Within GGA-PBEsol, GaBAsSb in R3m is found to have a bulk elastic modulus of 84 GPa.
The (11-20) surface of O3-NaCoO2 in R-3m (5.8 Å film) was studied in GGA-PBEsol, where its average nearest-neighbor distance equals 1.957 angstrom, its slab thickness d between the centres of the outermost atoms equals 4.980 angstrom and its smallest interatomic separation equals 1.814 angstrom.